crystal	symmetry	theory	N(E) within ~0.2 eV of E_F [states/eV per atom]
Sr2YScNi4Zn2	C222, No. 21	AM05	0.640